DFT results

Task: estimate the PBE+D4 result for rhombohedral Sb in R-3m (-2.25% biaxial strain in the (10-10) plane).
Answer: polarization-averaged intraband plasma energy 3.812 eV, (ρλ)_avg over directions 36.63 10⁻¹⁶ Ω m², strain energy Es 6.550 meV atom⁻¹ and mean biaxial stress (tension positive) -1.713 GPa

Task: estimate the DFT-r2SCAN result for kotulskite (PdTe) in P6_3/mmc (remark: doubtful).
Answer: polarization-averaged intraband plasma energy 5.625 eV and in-plane Drude plasma frequency 5.094 eV